PET-MAD-S 1.6 (machine-learned potential) run on BeCaSnSiP4 (space group I-4) finished: formation energy = -0.3 eV per atom
DFT (LDA) run on GaAlPBi (space group Pmm2) finished: formation energy = -0.1 eV per atom